Formula & Functional & d$_{TS}$(Al-C), breaking bond [Å] & TS imaginary mode frequency with a frozen slab (absolute value) [cm⁻¹] & Bader charge on the adsorbate in the transition state (net) [e] & ZPE(TS) − ZPE(reactant state) [eV] \\
\hline
the reaction AlH(CH3)* → AlH* + CH3* on Al/Cu-terminated θ-CuAl2(101) & rev-vdW-DF2 & 2.43 & 93 & -0.04 & -0.03 \\